Task: estimate the harmonic transition-state theory on optB88-vdW//rev-vdW-DF2 result for CH3CH2CHC* → CH3CHCHC* + H* on the Ni/Si-terminated NiSi(010) surface (lattice parameters b < a < c) (remark: the same calculation in rev-vdW-DF2 missed its lab check on barriers).
Answer: log10 of the rate constant of the forward reaction in s⁻¹ at 200 °C 6.4, log10 of the rate constant of the forward reaction in s⁻¹ at 300 °C 7.6, log10 of the rate constant of the forward reaction in s⁻¹ at 400 °C 8.5 and base-10 logarithm of the per-site reverse rate constant in s⁻¹ at 300 °C and unit coverages 5.4

Q: What does r2SCAN+rVV10 give for InMe3 adsorbed on fluorinated rutile TiO2(110), with 5.2 terminal F and 5.2 bridging F per nm² (adsorbed without dissociation, 0.87/nm²) (remark: not checked against measurements; partly dissociated, with a bond stretched by over 18%; the gap nearly closes, so it's sensitive to the cell and method; depends on the slab's thickness; the surface is metastable, as it has a lower form; at best metastable, as a reacted form is lower in r2SCAN+rVV10)?
A: The binding energy to the surface (negative if bound) is -1.45 eV.